Q: What does r²SCAN give for CoPd2 in Pnma?
A: The density of states at the Fermi level is 0.60 per eV per atom.

Q: What does r2SCAN+rVV10 give for Rb2Ag2HgCl6 in R-3m?
A: The hole effective mass m_h* in the (001) plane is 1.4 mₑ and the c-axis hole effective mass is 7.2 mₑ.

Task: estimate the r²SCAN result for Rh5IrB4 in C2/m.
Answer: free-carrier plasma energy without interband screening 5.08 eV, lowest principal unscreened plasma frequency 4.54 eV, −ε_1/ε_2 at 633 nm 0.22, solar absorptance of an opaque sample 39 %, light transmittance τ_v of a 10 nm layer 29 % and spectral width of the hyperbolic regime 0.00 eV

Q: What does r2SCAN+rVV10 give for C12H8Cl2MnN4 in P21/c?
A: The electron DOS mass m_de is 6.2 mₑ, the effective density of states in the conduction band at 300 K is 3.9e+20 cm⁻³, the energy of the next same-spin conduction band above the lowest conduction band is 0.00 eV, the effective mass of holes is 5.0 mₑ, the hole DOS effective mass is 10 mₑ and the effective valence band density of states (300 K) is 8.4e+20 cm⁻³.

Task: estimate the r2SCAN + spin-orbit coupling result for BaSrSn in Pnma.
Answer: valence-band spin-splitting energy 0.00 meV, linear spin-splitting coefficient for holes 0.00 eV Å, conduction-electron spin splitting 0.00 meV and linear spin-splitting coefficient of the conduction band 0.00 eV Å

Task: estimate the r2SCAN+U shifted to the HSE06 gap result for CaMn(SO4)2 in P-3m1.
Answer: refractive index at 589 nm (E ⊥ c) 1.63 and refractive index n_c at 589 nm 1.65

Q: What does r²SCAN give for Cu2NiGeSe4 in C2?
A: The Cu 3d orbital occupancy per atom is 9.7, the centre of gravity of the occupied Cu 3d states with respect to the Fermi energy is -2.31 eV, the Ni 3d orbital occupancy per atom is 8.6, the centre of gravity of the occupied Ni 3d states with respect to the Fermi energy is -2.61 eV, the Ge 4s orbital occupancy per atom is 1.4 and the centre of gravity of the occupied Ge 4s states with respect to the Fermi energy is -10.01 eV.

Task: estimate the r2SCAN+rVV10 result for K3YPu2Te6 in C2/m.
Answer: enthalpy of formation -1.5 eV atom⁻¹